compound & case & functional & remark & result \\
\hline
AbC/CbA-stacked HfSSe over HfS$_2$ (Se, Hf and S planes from the bottom up) & stacking listed bottom to top, anions in uppercase, layers strained to a common in-plane lattice constant & rev-vdW-DF2 & not checked against measurements; sensitive to the choice of valence shells & E$_{tot}$ − E$_{tot}$(AbC AcB stacking) 64.00 meV per unit cell; vertical distance between the nearest atomic planes of adjacent layers 3.565 Å \\
AbC/CbA-stacked HfSSe over SnS$_2$ (Se, Hf and S planes from the bottom up) & stacking listed bottom to top, anions in uppercase, layers strained to a common in-plane lattice constant & DFT-LDA & not checked against measurements & E$_{tot}$ − E$_{tot}$(AbC AcB stacking) 60.99 meV per unit cell; vertical distance between the nearest atomic planes of adjacent layers 3.557 Å; electrostatic potential step Δφ across the slab (vacuum above minus below) -35.9 mV \\
an antiparallel bilayer of MgBr2 on SnSe2 in AbC BaC stacking & sites lettered from the bottom, anions in capitals, strained to a common lattice & rev-vdW-DF2 & not checked against measurements; sensitive to the choice of valence shells & E$_{tot}$ − E$_{tot}$(AbC AcB stacking) 1.31 meV per unit cell; vertical distance between the nearest atomic planes of adjacent layers 3.220 Å \\
bilayer of SnSSe (S-Sn-Se from the bottom) with its upper layer shifted 5/12 of the cell's long diagonal from AbC CbA stacking & sites lettered from the bottom, anions in capitals, AbC AcB is at 1/3 & r2SCAN+rVV10 & not checked against measurements & E$_{tot}$ − E$_{tot}$(AbC AcB stacking) 9.06 meV per unit cell; vertical distance between the nearest atomic planes of adjacent layers 3.184 Å; electrostatic potential step Δφ across the slab (vacuum above minus below) 560.4 mV \\
HfS$_2$-supported PtSSe layer (S-Pt-Se bottom to top) in the registry halfway between AbC AcB and AbC BaC & stacking listed bottom to top, anions in uppercase, layers strained to a common in-plane lattice constant & optB86b-vdW & not checked against measurements; sensitive to the choice of valence shells & E$_{tot}$ − E$_{tot}$(AbC AcB stacking) 19.17 meV per unit cell; vertical distance between the nearest atomic planes of adjacent layers 3.049 Å \\
PtSSe stacked AbC BaC on a ZrS$_2$ layer, its Se side down and S side up (Se-Pt-S) & stacking listed bottom to top, anions in uppercase, layers strained to a common in-plane lattice constant & optB86b-vdW & not checked against measurements; sensitive to the choice of valence shells & E$_{tot}$ − E$_{tot}$(AbC AcB stacking) 18.35 meV per unit cell; vertical distance between the nearest atomic planes of adjacent layers 3.065 Å \\
AbC/CbA-stacked HfSSe over ZrS$_2$ (Se, Hf and S planes from the bottom up) & stacking listed bottom to top, anions in uppercase, layers strained to a common in-plane lattice constant & rev-vdW-DF2 & not checked against measurements; sensitive to the choice of valence shells & E$_{tot}$ − E$_{tot}$(AbC AcB stacking) 65.67 meV per unit cell; vertical distance between the nearest atomic planes of adjacent layers 3.539 Å \\
a bilayer of SnSSe (S-Sn-Se from the bottom) on ZrSe2 with its upper layer shifted 5/6 of the cell's long diagonal from AbC CbA stacking & sites lettered from the bottom, anions in capitals, strained to a common lattice, AbC AcB is at 1/3 & r2SCAN+rVV10 & not checked against measurements & E$_{tot}$ − E$_{tot}$(AbC AcB stacking) 52.91 meV per unit cell; vertical distance between the nearest atomic planes of adjacent layers 3.448 Å; electrostatic potential step Δφ across the slab (vacuum above minus below) 331.9 mV \\
antiparallel bilayer of CdI2-type CaBr2 in AbC CbA stacking & site order: bottom to top, uppercase = anion & DFT-LDA & not checked against measurements & E$_{tot}$ − E$_{tot}$(AbC AcB stacking) 52.44 meV per unit cell; vertical distance between the nearest atomic planes of adjacent layers 3.716 Å \\
PtSe$_2$-supported ZrSSe layer (Se-Zr-S bottom to top) in the registry halfway between AbC AcB and AbC BaC & stacking listed bottom to top, anions in uppercase, layers strained to a common in-plane lattice constant & rev-vdW-DF2 & not checked against measurements; sensitive to the choice of valence shells & E$_{tot}$ − E$_{tot}$(AbC AcB stacking) 8.74 meV per unit cell; vertical distance between the nearest atomic planes of adjacent layers 3.110 Å \\
SnSSe-on-SnS$_2$ heterobilayer at a fractional upper-layer shift of 7/12 of the long unit-cell diagonal from the AbC CbA registry, SnSSe ordered Se-Sn-S bottom to top & bottom-up stacking notation with anions in capitals, lattice-matched by strain, the AbC AcB registry lies at 1/3 & r2SCAN+rVV10 & not checked against measurements & E$_{tot}$ − E$_{tot}$(AbC AcB stacking) 9.68 meV per unit cell; vertical distance between the nearest atomic planes of adjacent layers 3.206 Å; electrostatic potential step Δφ across the slab (vacuum above minus below) -264.8 mV \\
a bilayer of BiTeI (I-Bi-Te from the bottom) on BiTeI (Te-Bi-I from the bottom) with its upper layer shifted 1/6 of the cell's long diagonal from AbC CbA stacking & sites lettered from the bottom, anions in capitals, AbC AcB is at 1/3 & r2SCAN+rVV10 & not checked against measurements & E$_{tot}$ − E$_{tot}$(AbC AcB stacking) 49.14 meV per unit cell; vertical distance between the nearest atomic planes of adjacent layers 3.776 Å; electrostatic potential step Δφ across the slab (vacuum above minus below) 0.6 mV \\